{"formula": "(010)-oriented monoclinic ZrO₂ between two (001)-oriented TiN electrodes", "case": "Ti atom (bonded to 5 N at 2.05 to 2.16 Å; 2.1 Å from the defect's centre; in the electrode's outer plane) at an O vacancy (2.0 Å into the monoclinic ZrO2(010) from the electrode's outer plane) in a stack", "xc": "LAK ΔSCF on r²SCAN geometries", "remark": "atoms' shifts narrowly missed their lab check; one small model of the interface; the stack has a lower, rebuilt form; the stack's own moments are left out", "Ti 2p binding energy shift with respect to the same atom without the defect [eV]": -0.31}